First-principles data

| Formula | Symmetry | System | Method | Remark | Result |
|---|---|---|---|---|---|
| Ni2TlSe2 | #139 | - | PBE | - | bulk resistivity × MFP, c direction 21.54 10⁻¹⁶ Ω m² |
| Ruddlesden-Popper Ba2PbO4 | #139 | shear strain of +5.4% between the [001] and [110] directions | PBE | without LO-TO splitting | highest Γ-point phonon frequency 519 cm^-1 |
| Mg2ZnO3 | P-3m1 | -1% uniaxial strain along [0001] | PBEsol | - | atomic volume 9 A^3/atom |
| cubic Laves phase YAl2 | - | - | PBEsol | - | mean density of states in a window of roughly ±0.2 eV centred on EF 0.646 states/eV per atom |
| TaInO2 | #187 | - | PW91 | - | C33 210.5 GPa; C44 21.80 GPa; Poisson's ratio νH in the Hill approximation 0.277; longitudinal wave velocity of the polycrystalline aggregate 4.322 km/s; transverse sound velocity vt of the polycrystalline aggregate 2.400 km/s; θD from the mean sound velocity 327.2 K |
| Na3FeO4 | #31 | biaxially strained by +0.8% in the (001) plane | PBE | - | net magnetization 0.4 Bohr magnetons per atom |
| ordered Ni3Ga0.5Al0.5 | #123 | at 1.5 gigapascals | WC | - | mean density of states in a window of roughly ±0.2 eV centred on EF 0.926 states/eV per atom; spin polarisation near the Fermi level -33.58 %; highest spin magnetic moment among all atomic sites 0.230 Bohr magnetons |
| Fe2CoPt | #47 | - | SevenNet-0 (machine-learned potential) | - | atomic volume 12 A^3/atom |